Computed values

- SiGe$_2$N$_4$ [I$\bar{4}$2d]: LDA computed maximum bandgap in the neighbourhood of the Fermi energy 2.719 eV, computed occupied-unoccupied gap 2.719 eV
- lithium chloride (LiCl) [R$\bar{3}$m], S incorporated on the Cl sublattice, under +1% of biaxial strain in the (111) plane, 6.25% S: PBEsol computed maximum bandgap in the neighbourhood of the Fermi energy 5.040 eV, computed occupied-unoccupied gap 0.299 eV; vs experiment: undoped LiCl (NaCl structure, Fm-3m): band gap = 9.3 eV
- cadmium sulfide (CdS) [P$\bar{3}$m1], Zn incorporated on the Cd sublattice, 1 in 18: PBE+D3(BJ) computed maximum bandgap in the neighbourhood of the Fermi energy 0.638 eV, computed occupied-unoccupied gap 0.638 eV; vs experiment: undoped CdS (P63mc): band gap = 2.53 eV (298 K)
- ordered Sn$_{0.2}$Ge$_{0.8}$Se$_{0.2}$Te$_{0.8}$ [Cm], neutral Sn-on-Ge antisite (site 2 of 4), 30-atom cell: HSE06 computed maximum bandgap in the neighbourhood of the Fermi energy 0.794 eV, computed occupied-unoccupied gap 0.794 eV
- GaY$_2$N$_3$ [P3m1], neutral Y-on-Ga antisite (site 2 of 2), 36-atom cell: HSE06@PBE computed maximum bandgap in the neighbourhood of the Fermi energy 1.929 eV, computed occupied-unoccupied gap 1.929 eV
- ordered Sn$_{0.5}$Ge$_{0.5}$O$_2$ [Cmmm], neutral Ge-on-Sn antisite, 24-atom cell: PBE+D3(BJ) computed maximum bandgap in the neighbourhood of the Fermi energy 0.569 eV, computed occupied-unoccupied gap 0.569 eV
- ordered Sn$_{0.25}$Si$_{0.75}$O$_2$ [Cmmm], B incorporated on the Si sublattice (site 2 of 2), 1 in 6: PBE+D3(BJ) computed maximum bandgap in the neighbourhood of the Fermi energy 3.590 eV, computed occupied-unoccupied gap 0.000 eV
- Ga$_3$PAs$_2$ [Pmm2]: revPBE computed maximum bandgap in the neighbourhood of the Fermi energy 0.458 eV, computed occupied-unoccupied gap 0.458 eV